Simulation summary

amorphous SiO<sub>2</sub> slab bearing 4.1 OH per square nanometer of surface, loss peak (mostly the O-H stretch of weakly hydrogen-bonded OH bonded to Hf and Si) in the infrared difference spectrum (after less before, reacting groups only, field normal to the surface, 20 cm-1 line width) of the step (O)2HfCl2* + H2O → (O)2HfCl(OH)* + HCl (earlier: HfCl4 binds at O-H and loses Cl as HCl, then the grafted group loses Cl as HCl to another O-H), slab model with a cell area of 1.5 nm² by r2SCAN+rVV10 (remark: not checked against measurements; one small patch, and a learned potential made the glass; the product may have lower forms) => infrared intensity lost (per cell, as that of one line of the same height) 3.1 km/mol